crystal  case  method  remark  result
monoclinic-phase HfO2 (-111), bare, then loaded with HCl at 0.8 per square nanometre  recoil ejection of HfCl from the surface, outward-normal kick to the whole HfCl group incl. shared ligands, 6 Hf-O and 2 Cl-Hf bonds to the surface, Hf 1.82 Å below the highest atom, 1.31 nm² cell, 0 K  r²SCAN+rVV10 on r²SCAN geometries  not checked against measurements  rigid separation energy of neutral HfCl from the surface (no atoms relaxed) 24.53 eV
H-terminated Si(110) (initially one H per surface Si) with 2.4 H atoms per nm² replaced by F  recoil ejection of F from the surface, outermost F atom with 1 F-Si bond to the surface, recoil along the outward surface normal, 1.25 nm² cell, 0 K  RPBE on r²SCAN geometries  the same calculation in r2SCAN missed its lab check on differences between elements' cohesive energies  unrelaxed removal energy of neutral F (all atoms fixed) 5.56 eV